formula & symmetry & system & experimental value & functional & remark & result \\
\hline
alpha-lead(IV) oxide & - & [001], [100] shear strain component = +3.6% & unstrained PbO2 (β, P42/mnm): optical gap = 1.7 eV & PBEsol+D3(BJ) & - & calculated band-gap energy 0.00 eV \\
Ge2ZrTiO8 & Cmm2 & - & - & PET-OMAD-S (machine-learned potential) & - & atomic volume 10.5 Å³/atom \\
trigonal In$_{5}$AlN$_{6}$ & P31m, no. 157 & - & - & r2SCAN & without LO-TO splitting & ω$_{max}$(Γ) 668 cm^-1 \\
orthorhombic BaAu$_{2}$SnS$_{4}$ & I222, no. 23 & - & - & HSE06 & - & E$_{form}$ -0.85 eV per atom \\